- amorphous InGaZnO4 with a low mass density of 4.75 g cm⁻³, O atom (bonded to 2 In, 1 Ga and 1 Zn; 2.43 Å from the defect) at an O vacancy (charge +2; the missing O was bonded to 1 In, 1 Ga and 2 Zn; nearest metals Zn at 1.9 Å, Ga at 2.2 Å, In at 2.6 Å, Zn at 2.7 Å and Zn at 3.0 Å): DFT-r2SCAN (remark: not checked against measurements; a learned potential made the glass; includes a lasting rearrangement of the glass; without the cell's charged background, about 0.2 eV higher per unit of positive charge; with the core hole its sign may differ) initial-state O 1s binding-energy shift (relative to its element's mean in the defect-free film) 0.89 eV, initial-state O 1s binding-energy shift (relative to the same atom without the defect) 0.32 eV
- 2L In2S3 (α-In2Se3 type, fourfold sides inward, AcBbA BcCaB), biaxial strain ε = +4%, site order: bottom to top, uppercase = anion: rev-vdW-DF2 with spin-orbit coupling (remark: not checked against measurements) mean electrostatic potential at the upper layer's atoms minus the lower's 57.2 mV
- a 6-atom Zn cluster on graphene, unreacted with the surface: rev-vdW-DF2 (remark: the same calculation in r2SCAN+rVV10 missed its lab check; a larger cell may hold a lower, longer shape) energy of the heaped or upright form less the flat-lying form -0.17 eV
- inward diffusion of H at the Ni/Si-terminated NiSi(010) surface, axes b < a < c, the most weakly bound atom of an adsorbed layer of 10.4 H atoms/nm² (6 per cell), with the others left on the surface, from its most stable site on the surface to that up to 2.15 Å deep: BEEF-vdW on rescaled rev-vdW-DF2 geometries (remark: not checked against measurements) overall barrier (without zero-point energy) 1.08 eV
- a-InZnO (In:Zn = 1:5), Zn atom (bonded to 4 O; 3.06 Å from the defect) at an O vacancy (charge +2; the missing O was bonded to 1 In and 3 Zn; nearest metals Zn at 2.4 Å, Zn at 2.5 Å, Zn at 2.7 Å, Zn at 3.1 Å and In at 3.1 Å): DFT-r2SCAN (remark: not checked against measurements; a learned potential made the glass; includes a lasting rearrangement of the glass; without the cell's charged background, about 0.2 eV higher per unit of positive charge; with the core hole its sign may differ) initial-state Zn 1s binding-energy shift (relative to its element's mean in the defect-free film) 0.13 eV, initial-state Zn 1s binding-energy shift (relative to the same atom without the defect) -0.12 eV
- bixbyite indium(III) oxide (No. 206), Bi(In), charge +1, spin 1/2, on the In site with 6 O at a mean 2.19 Å, about C2 symmetry, nucleus: O with 3 In at 2.17 to 2.26 Å and 1 Bi at 2.23 Å, 2.23 Å from the atom with the most spin, mean of 2 alike: DFT-HSE06 (remark: the sign means little, as η is near 1) quadrupole coupling eQVzz/h of ¹⁷O -2.51 MHz, field-gradient asymmetry η 0.96
- bare InAs(110), reaction NH3 → NH2* + H* (dissociative adsorption), 1.57 nm² cell: HSE06-D3(BJ)//r2SCAN+rVV10 (remark: not checked against measurements) adsorption energy before reaction (negative if bound) -1.16 eV, reaction energy (from the separated reactants to the product) 0.58 eV, reaction energy (from the separated reactants to the product, at the best site found) 0.20 eV
- OH/H-terminated Ge(100)-(2×1) (one of each per dimer, all OH on the same side of the dimer row), C atom (in C9H21O3Ti; bonded to H, O and 2 C; one of 3 alike) of the adsorbed product of the step O-H* + Ti(OiPr)4 → O-Ti(OiPr)3* + iPrOH, at a coverage of 0.78/nm²: r2SCAN+rVV10 (remark: the product may have lower forms) bond length C-H 1.10 Å, bond length C-O 1.43 Å, bond length C-C 1.52 Å, height above the adsorbate-free surface's top heavy atom 3.2 Å
- the gas-phase dissociative ionization e⁻ + V(NtBu)H3 → V(NtBu)H2⁺ (rearranged) + H + 2 e⁻: PBE0-D3(BJ)//ωB97X-D3(BJ) (remark: not checked against measurements) thermochemical threshold energy at 0 K 8.05 eV
- clean Mo(110) surface, surface Mo atom (bonded to 10 Mo, and to O of the adsorbate; 0.1 Å above the adsorbate-free surface's top heavy atom; one of 4 alike) beside intact adsorbed Ti(OiPr)4, at a coverage of 0.65/nm²: RPBE ΔSCF on r2SCAN+rVV10 geometries (remark: its lab check passed, but had no case like this) core-level Mo 3d5/2 binding energy (from the Fermi level, calibrated to one measured line) 227.77 eV, core-level Mo 3d5/2 binding-energy shift (relative to the substrate's own line) -0.13 eV
- Si2N2O (Cmc21), Al on Si's site next to interstitial H, in its lowest form at each charge: DD-r2SCAN (remark: the pair may not be bound; not checked against measurements) relaxation volume (charge -2, Fermi level at the valence band top) 13.0 Å³, relaxation volume (charge -2, Fermi level at the conduction band bottom) -7.3 Å³, slope of the formation energy with tensile biaxial strain in the (001) plane (charge -2, Fermi level at the valence band top) -171 meV/%, slope of the formation energy with tensile strain under uniaxial stress along [100] (charge -2, Fermi level at the valence band top) -112 meV/%
- (CH3)3CNH2* → CH3C(CH2)(CH3)NH2* + H* on Ru(0001) at a p-cymene precoverage of 0.6 nm⁻², 1.59 nm² cell, cymene: p-cymene: optB88-vdW//rev-vdW-DF2 (remark: the same calculation in rev-vdW-DF2 missed its lab check on clean surfaces' barriers) activation barrier from the adsorbed reactant 0.78 eV
- 6-atom rhenium cluster on the (110) surface of tantalum, before reaction with the surface: RPBE (remark: the same calculation in r2SCAN+rVV10 missed its lab check) energy of the heaped or upright form less the flat-lying form 1.63 eV
- gaseous tricarbonyl(nitrosyl)cobalt (Co(CO)3(NO)), O atom (bonded to C; one of 3 alike), gas phase, single molecule: all-electron r2SCAN ΔSCF on r2SCAN+rVV10 geometries core-level O 1s binding-energy shift (relative to O bonded to 2 H in gaseous H2O) 0.16 eV
- w-aluminum nitride, nearest-neighbor Y(Al)–Li(Al) pair, charge -1, spin 1/2, about Cs symmetry, nucleus: N with 3 Al at 1.82 to 1.84 Å and 1 Li at 1.95 Å, 3.08 Å from the atom with the most spin, mean of 2 alike: DD-PBE0 on HSE06 geometries (remark: the sign means little, as η is near 1) quadrupole coupling eQVzz/h of ¹⁴N -0.54 MHz
- zircon (ZrSiO4), nearest-neighbor H(i)–Y(Zr) pair, charge -1, spin 1/2, about C1 symmetry, nucleus: O with 1 H at 0.98 Å, 1 Si at 1.68 Å, 1 Zr at 2.33 Å and 1 Y at 2.50 Å, 2.33 Å from the atom with the most spin: r2SCAN on HSE06 geometries (remark: this charge is never the stable one; in a test radical the isotropic part was over 25% off the all-electron value) isotropic ¹⁷O hyperfine coupling a 1.47 MHz, axial ¹⁷O hyperfine coupling b (A∥ = a + 2b) -0.78 MHz